HfBr₄ on OH-terminated 4H-SiC(0001), all top-layer Si dangling bonds capped by OH, associative (non-dissociative) adsorption at 1.02 nm⁻² by RPBE-D3//r2SCAN+rVV10 (remark: not checked against measurements; an idealized termination) → adsorption energy (negative if bound) -0.34 eV
cubic Sc₂O₃, aluminum substituting for scandium, charge-state-specific ground-state geometry by DD-r2SCAN (remark: its two charges lie on unlike sites or axes; not checked against measurements) → transition level above valence band (+1/0) 1.04 eV, pressure coefficient of the transition level's height above the valence band (+1/0) -15 meV/GPa, pressure coefficient of the transition level's depth below the conduction band (+1/0) 23 meV/GPa
Al atom occupying an Ta site in amorphous TaB₂, site average by r2SCAN (remark: a learned potential made the glass) → Bader charge of Al 2.19 e, Bader volume of Al 5.0 Å³, magnetic moment of Al 0.0 μB, distance from Al to its nearest atom 2.18 Å
monoclinic ZrO₂ (space group P2₁/c), magnesium substituting for zirconium, charge -1, spin 1/2, about C1 symmetry, nucleus: O with 3 Zr at 2.05 to 2.20 Å, 2.71 Å from the atom with the most spin by HSE06 (remark: this charge is never the stable one; the sign means little, as η is near 1) → quadrupole coupling eQVzz/h of ¹⁷O -1.23 MHz, field-gradient asymmetry η 0.94
wurtzite Al₀.₇₅Sc₀.₂₅N(0001) film sandwiched between Si-terminated CoSi₂(111) electrodes under short-circuit conditions, 8 cation planes thick, ordered alloy with zigzag chains of the rarer cation, fluorite-type CoSi2 strained to fit the film, abrupt single-domain model, planes counted from the interface that the polarization points away from by r2SCAN+rVV10 (remark: not checked against measurements; an electrode reconstructed) → mean cation Bader charge in cation plane 7 2.27 e, mean cation Bader charge in cation plane 8 2.19 e
Al_i in amorphous NbN, optimized from starting points in the largest free-volume pockets, avg. over sites by r2SCAN (remark: a learned potential made the glass) → Bader charge of Al (at the easiest hop's saddle) 1.87 e, Bader volume of Al (at the easiest hop's saddle) 7.2 Å³, magnetic moment of Al (at the easiest hop's saddle) 0.0 μB, distance from Al to its nearest atom (at the easiest hop's saddle) 1.90 Å
bare Mo(110), one impact of a neutral 5 eV H atom, incident along the normal, on a line that passes 0.87 Å from Mo at the top and 0.84 Å from Mo 2.1 Å below the top, slab at 0 K, at the moment of the greatest force on the projectile by RPBE on r2SCAN geometries (remark: not checked against measurements; one trajectory, not a mean; leaves out the loss to the electrons, which may be larger) → potential energy (relative to the slab at rest and the projectile far away) 1.37 eV
alpha-Al2O3 (space group R-3c), Ge on Al's site, in its lowest form at each charge by DD-r2SCAN (remark: not checked against measurements) → relaxation volume (charge +1, Fermi level at the valence band top) 1.4 Å³, relaxation volume (charge +1, Fermi level at the conduction band bottom) 9.4 Å³, slope of the formation energy with tensile biaxial strain in the (001) plane (charge +1, Fermi level at the valence band top) 45 meV/%, slope of the formation energy with tensile strain under uniaxial stress along [100] (charge +1, Fermi level at the valence band top) 16 meV/%
a-In–Ga–Zn–O with cation ratio In:Ga:Zn = 4:2:3, Zn atom (bonded to 4 O; 3.99 Å from the defect) at interstitial H (charge +1; as a hydroxyl; nearest metals Ga at 2.4 Å, In at 2.7 Å, Ga at 2.8 Å, In at 2.8 Å and In at 2.8 Å) by HSE06 on r2SCAN geometries (remark: such values missed their lab check; a learned potential made the glass) → quadrupole coupling C_Q of ⁶⁷Zn -31.6 MHz
reaction Co(acac)3(g) + 2 Si2Cl6(g) + 3/2 H2(g) → CoSi(s) + 3 SiCl4(g) + 6 C2H4(g) + 3 CO2(g), acac: acetylacetonate by r2SCAN+rVV10//rev-vdW-DF2 (remark: this method missed its lab check, putting depositions too far uphill) → electronic reaction energy 3.65 eV, reaction free energy with each gas at 1 bar (200 °C) -2.27 eV, reaction free energy with each gas at 1 bar (300 °C) -3.42 eV, reaction free energy with each gas at 1 bar (400 °C) -4.55 eV
amorphous InGaZnO4, O atom (neighbours Ga at 1.91 Å (which has 4 O), Zn at 1.93 Å (4 O), Zn at 2.13 Å (4 O), In at 2.18 Å (3 O); 2.52 Å from the defect) at an O vacancy (charge 0; the missing O was bonded to 3 In and 1 Zn; nearest metals In at 1.3 Å, In at 2.1 Å, Zn at 2.2 Å, In at 2.9 Å and Ga at 3.0 Å) by r2SCAN (remark: not checked against measurements; a learned potential made the glass; with the core hole its sign may differ) → initial-state O 1s binding-energy shift (relative to its element's mean in the defect-free film) 0.36 eV, initial-state O 1s binding-energy shift (relative to the same atom without the defect) 0.57 eV
AsH₃ on the bare rhodium (111) surface, coverage 1.01 per nm², reacted: split into As (on Rh) and 3 × H (on Rh), 3 As-H bonds opened by r2SCAN+rVV10 (remark: this method missed its lab check; other products may be lower) → reactive adsorption energy from the gas (negative if exothermic) -4.48 eV
wurtzite GaN with 4.17% Zn and 2.08% Nb on the cation sublattice, zero external stress, random alloy modelled by one Ga₄₅Zn₂NbN₄₈ SQS by HSE06 (remark: not checked against measurements) → longitudinal sound speed along c at open circuit 7.98 km/s
GaMe3 adsorbed on Si(100)-(2×1), with one H on each dimer atom, coverage 0.85 per nm², reacted: split into GaC2H6 (on Si) and CH3 (on Si), 1 Ga-C bond opened by HSE06-D3//r2SCAN+rVV10 (remark: not checked against measurements; other products may be lower) → reactive adsorption energy from the gas (negative if exothermic) -0.76 eV
W (space group Im-3m), P trapped at a vacancy, P next to 14 W by r2SCAN → Bader charge of P -0.92 e, Bader volume of P 16.2 Å³
an isolated pair of neutral N and Kr atoms, lowest electronic state found, relative to the separate atoms by scalar-relativistic MP2 (remark: not checked against measurements) → interaction energy (1 Å apart) 45.33 eV, interaction energy (1.1 Å apart) 27.76 eV, interaction energy (1.2 Å apart) 17.35 eV, interaction energy (1.3 Å apart) 11.20 eV, interaction energy (1.4 Å apart) 7.582 eV, interaction energy (1.5 Å apart) 5.451 eV
periodic (001) heterostructure of alternating SrTiO₃ and SrHfO₃ perovskite layers, period of 1 + 1 cation planes, relaxed to zero stress, Pc symmetry by DD-PBE0 on r2SCAN+rVV10 geometries (remark: not checked against measurements; its symmetry isn't settled) → theoretical band gap 4.27 eV
a-SiO₂ with a surface OH coverage of 4.1 per nm², reaction O-H* + Ru(C6H6)(chd) → O-Ru(C6H6)(chd·H)* (Ru(C6H6)(chd) = (benzene)(1,3-cyclohexadiene)ruthenium) at a full inhibitor layer of bis(dimethylamino)dimethylsilane (bound by SiMe2(NMe2)2 + H* → SiC4H12N* + C2H7N; 2.1 per nm²), less one molecule per cell,, in-plane cell area 1.45 nm² by r2SCAN+rVV10 (remark: not checked against measurements; one patch of a glass that a learned potential made; the reference layer relaxed to a lower form; the slab has a lower form) → reaction energy (from the separated reactants to the adsorbed products) -0.33 eV
native oxide of Co metal (wurtzite CoO(0001) model, 5.7 bridging OH groups per nm²), reaction Ru(dmbd)(CO)3 → Ru(dmbd)(CO)2* + CO (Ru(dmbd)(CO)3 = tricarbonyl(2,3-dimethylbutadiene)ruthenium), surface cell area 1.40 nm², p = 10 Pa by transition-state theory on r2SCAN+rVV10 (remark: this method missed its lab check on sticking probabilities; a lower path may exist) → log10 of the net rate per site in s⁻¹, ignoring competing reactions (150 °C) -8.3, log10 of the net rate per site in s⁻¹, ignoring competing reactions (250 °C) -7.1, log10 of the net rate per site in s⁻¹, ignoring competing reactions (350 °C) -6.3, log10 of the net rate per site in s⁻¹, ignoring competing reactions (450 °C) -5.7
Ti atom occupying an Mo site in amorphous MoN, site average by PBEsol on r2SCAN geometries (remark: not checked against measurements; a learned potential made the glass) → substitution energy (against bulk Ti and bulk Mo) -2.09 eV
gas-phase dissociative ionization e⁻ + Ge(vinyl) → Ge⁺ + C2H3 + 2 e⁻ by r2SCAN-D4//ωB97X-D3(BJ) (remark: not checked against measurements) → thermochemical threshold energy at 0 K 10.89 eV
the reaction CH3CH2C(O)CHCCHCH* + O* → CH3CH2C(O)CHCCHC* + OH* on Ir(211) by rev-vdW-DF2 → C-H distance in the transition state (breaking bond) 1.28 Å, H-O distance in the transition state (forming bond) 1.28 Å, magnitude of the transition state's imaginary frequency (rigid slab) 1254 cm-1, net Bader charge on the adsorbate in the transition state -1.41 e, zero-point correction to the forward barrier -0.13 eV
the gas-phase reaction Zn(nPr)Cl → ZnCl + nPr by a collision-limit estimate on ωB97M-V//PBE0-D3(BJ) (remark: not checked against measurements) → log10 of an upper bound on the high-pressure rate constant in s⁻¹ (200 °C) -13.8, log10 of an upper bound on the high-pressure rate constant in s⁻¹ (300 °C) -8.1, log10 of an upper bound on the high-pressure rate constant in s⁻¹ (400 °C) -4.1
amorphous In-Zn oxide (In:Zn = 1:2), In atom (neighbours O at 2.07, 2.11, 2.12, 2.16 and 2.16 Å; nearest metal Zn at 2.99 Å; 2.58 Å from the defect) at interstitial H (charge +1; as a hydroxyl; nearest metals Zn at 2.5 Å, Zn at 2.6 Å, In at 2.6 Å, In at 2.6 Å and Zn at 2.8 Å) by LAK on r2SCAN geometries (remark: such values missed their lab check, which had only other elements; a learned potential made the glass) → quadrupole coupling C_Q of ¹¹⁵In 285 MHz, field-gradient asymmetry η 0.20